Simulation summary

## hexagonal Pd2Si in P-62m, no. 189, isolated 0.55 nm thick (0001) slab, [11-20] transport at 300 K, slab of 3 atomic layers, each face cut at a mixed Pd–Si layer 1.75 Å above the next such layer
PBEsol on rescaled r2SCAN geometries results
remark: not checked against measurements
Sharvin conductance per unit width: 5.94 G₀/nm
ballistic conductance per unit area: 0.850 ×10¹⁵ S/m²
conductance per unit cross section relative to bulk in the ballistic limit: 2.41
bulk-normalized conductivity (CRTA, same τ as bulk): 1.61

## CuAl2 in I4/mcm, free-standing 1.12 nm thick (101) film, 18 atomic layers, both faces Al-terminated and cut 0.34 Å above the next Cu layer, with 4.3 H atoms/nm² adsorbed in an ordered layer on the top face, 300 K, current along [1-1-1]
RPBE on rescaled r2SCAN geometries results
remark: not checked against measurements
ballistic conductance per unit width for a Fermi level shift of -0.2 eV: 7.57 G₀/nm
ballistic conductance per unit width for a Fermi level shift of -0.1 eV: 7.90 G₀/nm
ballistic conductance per unit width for a Fermi level shift of +0.1 eV: 6.71 G₀/nm
ballistic conductance per unit width for a Fermi level shift of +0.2 eV: 7.18 G₀/nm

## tetragonal Ru2Al3 in I4/mmm, no. 139, isolated 2.86 nm thick (001) slab, atomic layers: 20, termination: Al on Ru (both faces), unrelaxed first interlayer spacing: 1.26 Å, temperature: 300 K, current direction: [010]
PBEsol on rescaled r2SCAN geometries results
remark: not checked against measurements
ballistic conductance per unit width for a Fermi level shift of -0.2 eV: 21.5 G₀/nm
ballistic conductance per unit width for a Fermi level shift of -0.1 eV: 19.5 G₀/nm
ballistic conductance per unit width for a Fermi level shift of +0.1 eV: 17.0 G₀/nm
ballistic conductance per unit width for a Fermi level shift of +0.2 eV: 16.0 G₀/nm

## Cu3Al in Pmmn, free-standing 0.42 nm thick (100) film, with the a axis shorter than b, 2 atomic layers, 300 K, current along [010]
RPBE on rescaled r2SCAN geometries results
remark: not checked against measurements
ballistic conductance per unit width for a Fermi level shift of -0.2 eV: 4.81 G₀/nm
ballistic conductance per unit width for a Fermi level shift of -0.1 eV: 5.52 G₀/nm
ballistic conductance per unit width for a Fermi level shift of +0.1 eV: 6.37 G₀/nm
ballistic conductance per unit width for a Fermi level shift of +0.2 eV: 6.61 G₀/nm

## cubic Al2Sc in Fd-3m, no. 227, isolated 1.07 nm thick (100) slab, N = 11 layers, Al-terminated both sides, T = 300 K, current along the better-conducting in-plane <110> axis
r²SCAN results
remark: not checked against measurements
Sharvin conductance per unit width: 4.74 G₀/nm
ballistic conductance per unit area: 0.343 ×10¹⁵ S/m²
conductance per unit cross section relative to bulk in the ballistic limit: 0.630
bulk-normalized conductivity (CRTA, same τ as bulk): 0.373

## WSi2 in I4/mmm, free-standing 4.09 nm thick (110) film, 18 atomic layers, 300 K, current along [1-10]
PBEsol on rescaled r2SCAN geometries results
remark: not checked against measurements
ballistic conductance per unit width for a Fermi level shift of -0.2 eV: 12.1 G₀/nm
ballistic conductance per unit width for a Fermi level shift of -0.1 eV: 11.6 G₀/nm
ballistic conductance per unit width for a Fermi level shift of +0.1 eV: 13.8 G₀/nm
ballistic conductance per unit width for a Fermi level shift of +0.2 eV: 13.1 G₀/nm

## orthorhombic TiSi2 in Cmcm, no. 63, isolated 1.78 nm thick (001) slab, 10-layer slab at 300 K, current in the [1-10] direction
PBEsol on rescaled r2SCAN geometries results
remark: not checked against measurements
Sharvin conductance per unit width: 3.01 G₀/nm
ballistic conductance per unit area: 0.132 ×10¹⁵ S/m²
conductance per unit cross section relative to bulk in the ballistic limit: 0.524
bulk-normalized conductivity (CRTA, same τ as bulk): 0.336

## hexagonal Ru in P6_3/mmc, no. 194, isolated 1.17 nm thick (10-10) slab, atomic layers: 10, termination: Ru on both faces, cut 0.78 Å above the adjacent layer, top-face adsorbate: ordered Cl, 8.7 at./nm², temperature: 300 K, transport direction: [1-210]
RPBE on rescaled r2SCAN geometries results
remark: not checked against measurements; functionals differ widely on its moments; the adsorbed atoms are so close that they probably repel and overlap
ballistic conductance per unit width for a Fermi level shift of -0.2 eV: 18.6 G₀/nm
ballistic conductance per unit width for a Fermi level shift of -0.1 eV: 17.6 G₀/nm
ballistic conductance per unit width for a Fermi level shift of +0.1 eV: 18.2 G₀/nm
ballistic conductance per unit width for a Fermi level shift of +0.2 eV: 19.2 G₀/nm

## hexagonal Re in P6_3/mmc, no. 194, isolated 1.91 nm thick (10-10) slab, 16 atomic layers thick, both Re surface layers 0.80 Å above the subsurface layer as cut, current in the [1-210] direction at 300 K
PBEsol on rescaled r2SCAN geometries results
remark: not checked against measurements
Sharvin conductance per unit width: 25.7 G₀/nm
ballistic conductance per unit area: 1.04 ×10¹⁵ S/m²
conductance per unit cross section relative to bulk in the ballistic limit: 0.903
bulk-normalized conductivity (CRTA, same τ as bulk): 0.733

## OsAl in Pm-3m, free-standing 1.06 nm thick (110) film, 5 atomic layers, 300 K, current along [1-10]
PBEsol + non-self-consistent spin-orbit coupling on rescaled r2SCAN geometries results
remark: not checked against measurements
Sharvin conductance per unit width: 11.0 G₀/nm
ballistic conductance per unit area: 0.806 ×10¹⁵ S/m²
conductance per unit cross section relative to bulk in the ballistic limit: 0.645
bulk-normalized conductivity (CRTA, same τ as bulk): 0.476

## tetragonal NbAs in I4_1md, no. 109, isolated 0.68 nm thick (112) slab, thickness: 6 atomic layers, non-equivalent faces, top termination: Nb, top-side adsorbate: N (ordered, 3.2 atoms/nm²), T = 300 K, J ∥ [1-10]
r²SCAN results
remark: not checked against measurements; magnetic here, unlike the bulk, perhaps spuriously; functionals differ widely on its moments; very sensitive to the Fermi level
Sharvin conductance per unit width: 0.544 G₀/nm
ballistic conductance per unit area: 0.0620 ×10¹⁵ S/m²
conductance per unit cross section relative to bulk in the ballistic limit: 1.10
bulk-normalized conductivity (CRTA, same τ as bulk): 0.284
majority-spin fraction of the ballistic conductance: 72 %

## cubic Ni in Fm-3m, no. 225, isolated 0.52 nm thick (100) slab, 3-layer slab at 300 K, current in the [001] direction
GGA-PBEsol results
remark: not checked against measurements
Sharvin conductance per unit width: 11.9 G₀/nm
ballistic conductance per unit area: 1.77 ×10¹⁵ S/m²
conductance per unit cross section relative to bulk in the ballistic limit: 0.912
bulk-normalized conductivity (CRTA, same τ as bulk): 0.964
majority-spin fraction of the ballistic conductance: 31 %

## HfN in Fm-3m, free-standing 0.64 nm thick (110) film, 4 atomic layers, 300 K, current along [001]
RPBE on rescaled r2SCAN geometries results
remark: not checked against measurements; functionals differ widely on its moments; another spin state competes
ballistic conductance per unit width for a Fermi level shift of -0.2 eV: 5.69 G₀/nm
ballistic conductance per unit width for a Fermi level shift of -0.1 eV: 5.90 G₀/nm
ballistic conductance per unit width for a Fermi level shift of +0.1 eV: 6.38 G₀/nm
ballistic conductance per unit width for a Fermi level shift of +0.2 eV: 6.70 G₀/nm

## orthorhombic IrSi in Pnma, no. 62, isolated 1.94 nm thick (100) slab, atomic layers: 21, termination: Si on Ir (both faces), unrelaxed first interlayer spacing: 1.00 Å, temperature: 300 K, current direction: [010]
r²SCAN results
remark: not checked against measurements
Sharvin conductance per unit width: 15.3 G₀/nm
ballistic conductance per unit area: 0.612 ×10¹⁵ S/m²
conductance per unit cross section relative to bulk in the ballistic limit: 0.898
bulk-normalized conductivity (CRTA, same τ as bulk): 0.755

## cubic TiN in Fm-3m, no. 225, isolated 1.06 nm thick (100) slab, 5 atomic layers thick, top surface covered by an ordered chlorine overlayer at 5.6 atoms nm⁻², T = 300 K, current ∥ [001]
r²SCAN results
remark: not checked against measurements
Sharvin conductance per unit width: 13.8 G₀/nm
ballistic conductance per unit area: 1.01 ×10¹⁵ S/m²
conductance per unit cross section relative to bulk in the ballistic limit: 0.900
bulk-normalized conductivity (CRTA, same τ as bulk): 0.788
ballistic conductance normalized to the clean-film value in the same crystallographic direction: 0.859

## orthorhombic ZrSi2 in Cmcm, no. 63, isolated 1.91 nm thick (110) slab, 32-layer slab, Si-terminated on both sides, outermost Si–Si interlayer spacing 0.37 Å before relaxation, transport along [1-10] at 300 K
RPBE on rescaled r2SCAN geometries results
remark: not checked against measurements
ballistic conductance per unit width for a Fermi level shift of -0.2 eV: 3.25 G₀/nm
ballistic conductance per unit width for a Fermi level shift of -0.1 eV: 4.05 G₀/nm
ballistic conductance per unit width for a Fermi level shift of +0.1 eV: 3.31 G₀/nm
ballistic conductance per unit width for a Fermi level shift of +0.2 eV: 3.74 G₀/nm

## trigonal Pd2Al3 in P-3m1, no. 164, isolated 1.17 nm thick (10-10) slab, conduction along [0001] at 300 K, 10 layers of atoms, each face ending in aluminum
r²SCAN results
remark: not checked against measurements
ballistic conductance per unit width for a Fermi level shift of -0.2 eV: 4.46 G₀/nm
ballistic conductance per unit width for a Fermi level shift of -0.1 eV: 4.44 G₀/nm
ballistic conductance per unit width for a Fermi level shift of +0.1 eV: 5.20 G₀/nm
ballistic conductance per unit width for a Fermi level shift of +0.2 eV: 5.70 G₀/nm

## tetragonal Al3Ti in I4/mmm, no. 139, isolated 1.83 nm thick (101) slab, D022, 21 layers thick, both faces Al-terminated, termination plane 0.87 Å over the next Al layer, T = 300 K, conduction along [010]
PBEsol on rescaled r2SCAN geometries results
remark: not checked against measurements
ballistic conductance per unit width for a Fermi level shift of -0.2 eV: 11.7 G₀/nm
ballistic conductance per unit width for a Fermi level shift of -0.1 eV: 11.0 G₀/nm
ballistic conductance per unit width for a Fermi level shift of +0.1 eV: 8.92 G₀/nm
ballistic conductance per unit width for a Fermi level shift of +0.2 eV: 7.82 G₀/nm

## cubic Mo3Al in Pm-3n, no. 223, isolated 1.18 nm thick (100) slab, thickness: 9 atomic layers, termination: Al/Mo on each face, T = 300 K, J ∥ more conductive in-plane <100> axis
PBEsol + non-self-consistent spin-orbit coupling on rescaled r2SCAN geometries results
remark: not checked against measurements
Sharvin conductance per unit width: 12.2 G₀/nm
ballistic conductance per unit area: 0.808 ×10¹⁵ S/m²
conductance per unit cross section relative to bulk in the ballistic limit: 1.46
bulk-normalized conductivity (CRTA, same τ as bulk): 1.30

## trigonal Cu2Al3 in P-3m1, no. 164, isolated 0.78 nm thick (10-10) slab, conduction along [1-210] at 300 K, 7 layers of atoms, each face ending in aluminum
PBEsol on rescaled r2SCAN geometries results
remark: not checked against measurements
Sharvin conductance per unit width: 9.37 G₀/nm
ballistic conductance per unit area: 0.930 ×10¹⁵ S/m²
conductance per unit cross section relative to bulk in the ballistic limit: 1.60
bulk-normalized conductivity (CRTA, same τ as bulk): 1.47

## orthorhombic Ni2Si in Pnma, no. 62, isolated 1.05 nm thick (001) slab, atomic layers: 18, termination: Ni on Si (both faces), unrelaxed first interlayer spacing: 0.64 Å, temperature: 300 K, current direction: [010]
RPBE on rescaled r2SCAN geometries results
remark: not checked against measurements
Sharvin conductance per unit width: 7.28 G₀/nm
ballistic conductance per unit area: 0.526 ×10¹⁵ S/m²
conductance per unit cross section relative to bulk in the ballistic limit: 0.816
bulk-normalized conductivity (CRTA, same τ as bulk): 0.635

## WC in P-6m2, free-standing 0.71 nm thick (0001) film, 5 atomic layers, both faces W-terminated, with 6.8 H atoms/nm² adsorbed in an ordered layer on the top face, 300 K, current along [11-20]
r²SCAN results
remark: not checked against measurements
Sharvin conductance per unit width: 5.67 G₀/nm
ballistic conductance per unit area: 0.618 ×10¹⁵ S/m²
conductance per unit cross section relative to bulk in the ballistic limit: 2.34
bulk-normalized conductivity (CRTA, same τ as bulk): 1.74
ballistic conductance normalized to the clean-film value in the same crystallographic direction: 1.20

## tetragonal MoSi2 in I4/mmm, no. 139, isolated 2.27 nm thick (110) slab, 10-layer slab at 300 K, current in the [1-1-1] direction
PBEsol on rescaled r2SCAN geometries results
remark: not checked against measurements
ballistic conductance per unit width for a Fermi level shift of -0.2 eV: 6.00 G₀/nm
ballistic conductance per unit width for a Fermi level shift of -0.1 eV: 6.01 G₀/nm
ballistic conductance per unit width for a Fermi level shift of +0.1 eV: 8.69 G₀/nm
ballistic conductance per unit width for a Fermi level shift of +0.2 eV: 7.97 G₀/nm

## NbP in I41md, free-standing 0.66 nm thick (112) film, 6 atomic layers, unlike faces with the top one Nb-terminated, with 3.4 H atoms/nm² adsorbed in an ordered layer on the top face, 300 K, current along [11-1]
PBEsol on rescaled r2SCAN geometries results
remark: not checked against measurements
Sharvin conductance per unit width: 2.06 G₀/nm
ballistic conductance per unit area: 0.245 ×10¹⁵ S/m²
conductance per unit cross section relative to bulk in the ballistic limit: 6.39
bulk-normalized conductivity (CRTA, same τ as bulk): 3.75